| Formula | Space group | Case | measured | Method | Remark | Result |
|---|---|---|---|---|---|---|
| cubic SrSnO3 | Pm-3m | - | SrSnO3 (perovskite, Pnma): optical gap 4.06 eV | DD-r²SCANH with spin-orbit coupling | - | calculated band gap 4.49 eV |
| MoRuP | Pnma | - | - | r²SCAN+rVV10 | - | bulk modulus B_0 284 GPa |
| CsCl-type TiRu | - | (100)-oriented surface | - | r²SCAN | - | surface energy per unit area 2.98 J m-2 |
| tetragonal Ge2SiSe6 | I-42d | (112)-oriented surface | - | r²SCAN+rVV10 | may be polar | surface energy per unit area 0.62 J m-2 |
| ZrPdSn | Pnma | - | - | r²SCAN | - | E_f -0.72 eV per atom |
| Ir2HfSi | Pnma | - | - | r²SCAN | - | crystal density 16.01 g/cm³; E_coh per atom 7.31 eV per atom; DOS at E_F 0.54 per eV per atom |
| monoclinic NaInO | C2/m | - | - | optB86b-vdW | - | magnetic moment per atom 0.00 μB per atom |
| trigonal Sr3LaMg8(PO4)8 | P3 | - | - | PBE0 | the magnetic order is undecided | maximum magnetic moment on an individual atom 0.08 Bohr magnetons; μ_0M 0.02 T |
| Co2B | I4/mcm | (211) surface | - | RPBE | - | DFT (RPBE) adsorption energy for H* -0.46 eV; DFT (RPBE) adsorption energy for S* -1.865 eV; difference in energy of adsorption (H minus S) at the GGA-RPBE level 1.41 eV |
| orthorhombic Zr2Co2Zn | Immm | - | - | r²SCAN | - | shear elastic modulus 49 GPa; Young's modulus E 131 GPa |
| triclinic LuY35Mo6O72 | P1 | - | - | r²SCAN | - | atomic volume 13.4 Å^3/atom |
| tetragonal NdZnSbO | P4/nmm | - | - | r²SCAN+rVV10 | 4f moments left out | magnetic moment per atom 0.00 μB per atom |
| monoclinic BiTeO4 | Cc | - | - | r²SCAN | - | self-trapping energy E_ST of a hole 0.31 eV; hole polaron level above the VBM 1.46 eV |
| tetragonal In7GaSb8 | P-4m2 | - | - | HSE06+D3 | - | calculated band gap 0.62 eV |
| tetragonal Cu2GaBS4 | I-4 | (110)-oriented surface | - | r²SCAN | - | surface energy per unit area 0.48 J m-2 |
| tetragonal Ta2Pd9Ag | P4/mmm | (113)-oriented surface | - | r²SCAN | - | surface energy per unit area 1.73 J m-2 |
| enargite-type Cu3PS4 | - | - | - | r²SCAN | - | bulk modulus B_0 88 GPa |
| tetragonal Mn2Pd3 | I4/mmm | (001)-oriented surface | - | RPBE | - | DFT (RPBE) adsorption energy for H* -0.10 eV; CO adsorption energy using the revised PBE functional of Hammer, Hansen and Nørskov -0.81 eV; RPBE-calculated ΔE_ads(H) − ΔE_ads(CO) 0.71 eV |
| tetragonal LaPd2Au | P4/mmm | - | - | r²SCAN | - | magnetic moment per atom 0.00 μB per atom |
| hexagonal InTa7O19 | P-6c2 | - | - | HSE06 | - | atomic volume 12.2 Å^3/atom |
| tetragonal Al4C2SeS | I-4 | Mg_{Al} | - | the study of a defect (r²SCAN, against HSE06's band edges) | - | E_form (mid-gap Fermi level, growth conditions favoring the defect) 2.61 eV |
| orthorhombic Th2ZnGa3 | Fmmm | wavelength: 633, thickness: 10 | - | r²SCAN | - | CIELAB b* -1; chroma C* 3; flat-surface solar absorptance 45 %; visible light transmission (VLT) at 10 nm film thickness 22 %; spectral width of the hyperbolic region 0.00 eV; variation of reflectance R with polarisation at 633 nm 7 points |
| monoclinic AgGaTeS | Cc | Sb_{Te} | - | the study of a defect (r²SCAN+rVV10, against HSE06's band edges) | - | E_form (mid-gap Fermi level, growth conditions favoring the defect) 0.96 eV |
| monoclinic LiCa7V8O16 | C2/m | (11-1)-oriented surface | - | r²SCAN | - | surface energy per unit area 1.39 J m-2 |